AM05 predicts that La$_{2}$NiSnO$_{6}$ (space group P4/mmm) has a mean density of states in a window of roughly ±0.2 eV centred on E$_{F}$ of 0.168 states/eV per atom, a spin polarisation of the electronic states near the Fermi level of 7.47 % and a maximum local spin moment of 0.394 Bohr magnetons.
PBEsol predicts that SrAu2Zn2 (space group P4/nmm) (on the lattice of SrAu2Al2) has a mean density of states in a window of roughly ±0.2 eV centred on E$_{F}$ of 0.452 states/eV per atom.
HSE06 gives CdHg$_{2}$S$_{2}$Se (space group R3m) a computed energy band gap of 0.6 eV.
PBEsol predicts that Ni$_{7}$Ga (space group I4/mmm) has a volume per atom of 11 Å³ per atom.
HSE06 gives Mg$_{3}$PbSe$_{2}$Te$_{2}$ (space group Fmm2) (remark: doubtful: it includes the strain energy of another functional's geometry) a formation energy of -1.0 eV atom⁻¹.
r2SCAN predicts that Pb$_{2}$SnZnS$_{4}$ (space group Pm) (under 8 GPa pressure) has an electron band mass of 0.39 m_e.
PBEsol predicts that FrCrS2 (space group R-3m) has a volume per atom of 23 Å³ per atom.
SCAN+rVV10 predicts that FeRhAl2 (space group P4/mmm) (on the lattice of FeCoAl2) has a mean density of states in a window of roughly ±0.2 eV centred on E$_{F}$ of 0.411 states/eV per atom, an average Fermi velocity of 4.867 10⁵ m/s, a spin polarisation of the electronic states near the Fermi level of -43.13 % and a maximum local spin moment of 0.294 Bohr magnetons.
v2-sregTM gives VTe$_{2}$ (vanadium ditelluride) (space group P-3m1) a magnetic moment of 0.4 μ_B/atom.
PBEsol gives Rb$_{2}$MnF$_{4}$ (rubidium tetrafluoromanganate(II)) (space group Fmmm) a maximum local spin moment of 4.385 Bohr magnetons.
r2SCAN+rVV10 predicts that Ir2Cu2Al3 (space group I4mm) (remark: doubtful: it includes the strain energy of another functional's geometry) has a formation energy of -0.6 eV atom⁻¹.
PET-OMat-S (machine-learned potential) predicts that KFeF$_{6}$ (space group R-3) has a lowest ω$_{opt}$(Γ) (< 0 if imaginary) of 53.04 cm-1.
PBEsol gives Li$_{3}$PSSe$_{3}$ (space group Cm) an incompressibility of 30 GPa.
GAM gives BiAlO$_{3}$ (space group P2$_{1}$/m) an incompressibility of 65 GPa.
r2SCAN gives Rh$_{3}$B$_{2}$ (space group Imma) (remark: doubtful: it includes the strain energy of another functional's geometry) a formation energy of -0.3 eV atom⁻¹.
TASK gives La$_{3}$AsOS$_{2}$ (space group C2/m) a computed energy band gap of 1.2 eV.
PET-OMat-S (machine-learned potential) gives Ag$_{8}$Cu (space group C2/m) (remark: without LO-TO splitting) a maximum zone-center phonon frequency (no LO-TO splitting) of 176 cm-1.
MACE-MPA-0 (machine-learned potential) predicts that HfTiAg (space group I4mm) (remark: without LO-TO splitting) has a maximum zone-center phonon frequency (no LO-TO splitting) of 238 cm-1.
PBEsol predicts that Ni2Pd2Au3In2 (space group P1) (P1 order) has a mean density of states in a window of roughly ±0.4 eV centred on E$_{F}$ of 0.520 states/eV per atom and a relative energy E$_{rel}$ (reference: Cm ordering) of -9.786 meV per atom.
r2SCAN predicts that Nb$_{2}$PdTe$_{4}$ (space group C2/m) has a Debye temperature from elastic constants of 213.6 K.
HSE06 predicts that NiAg$_{2}$ (space group C2/m) (under 16 GPa pressure) (remark: doubtful: the cell isn't fully relaxed) has a magnetic moment of 0.3 μ_B/atom.
SOGGA gives HfRu$_{5}$Si$_{4}$ (space group P4/mmm) a volume per atom of 13 Å³ per atom.
HSE06 predicts that CaRuPb$_{2}$O$_{6}$ (space group R-3) has a computed energy band gap of 0.0 eV.
Stillinger-Weber (force field) predicts that Cd$_{4}$Hg$_{3}$Se$_{3}$Te$_{4}$ (space group R3m) has an incompressibility of 47 GPa.